Calculated properties

Q: What does DFT-LDA give for RP-phase Sr$_2$HfO$_4$ (Pbca (No. 61), (001) film strained biaxially by -2%) (remark: not checked against measurements)?
A: The calculated band gap is 4.19 eV.

Q: What does HSE06 on r2SCAN+rVV10 geometries give for 2L ZrSe$_2$ with antiparallel AbC-AcB stacking order (+2% equibiaxial strain, bottom-up stacking notation, uppercase anions) (remark: not checked against measurements)?
A: The calculated band gap is 1.39 eV.

Q: What does HSE06 on r2SCAN+rVV10 geometries give for (Be, O)-codoped zb-GaN (Be on 4.17% of cation sites, O on 4.17% of anion sites) (cell and ions relaxed to zero stress, single Ga$_{46}$Be$_2$N$_{46}$O$_2$ SQS cell) (remark: this method missed its lab check)?
A: The calculated band gap (counting any defect levels) is 3.12 eV.

Task: estimate the HSE06 on r2SCAN+rVV10 geometries result for Si-doped monoclinic HfO$_2$ (P21/c) with 12.5% of cation sites substituted (cell and ions relaxed to zero stress, single Hf$_{28}$Si$_4$O$_{64}$ SQS cell) (remark: not checked against measurements; the monoclinic phase is strongly distorted).
Answer: calculated band gap (counting any defect levels) 5.88 eV

Q: What does HSE06 on r2SCAN+rVV10 geometries give for wurtzite-structure AlN with 8.33% of its cation sites occupied by In ((0001) film, -3% biaxial strain, one Al$_{44}$In$_4$N$_{48}$ SQS) (remark: this method missed its lab check)?
A: The calculated band gap (counting any defect levels) is 5.06 eV.

Task: estimate the HSE06 on r2SCAN+rVV10 geometries result for Zr$_2$Ca$_3$O$_7$ (space group No. 36).
Answer: calculated band gap 5.70 eV

Q: What does r²SCAN give for polar o-phase (Pca21) Hf$_{0.5}$Zr$_{0.5}$O$_2$ containing uncompensated O vacancies at a site concentration of 3.12% ((111) film, +2% biaxial strain, one Hf$_{16}$Zr$_{16}$O$_{62}$ SQS) (remark: not checked against measurements)?
A: The calculated band gap (counting any defect levels) is 1.62 eV.

Q: What does HSE06 on r2SCAN+rVV10 geometries give for an anatase cell of 8 TiO$_2$ units with 1 Sc and 1 P occupying Ti positions (lowest in energy of the arrangements tried, relaxed to σ$_{ij}$ = 0, Cm space group) (remark: not checked against measurements)?
A: The calculated band gap is 3.97 eV.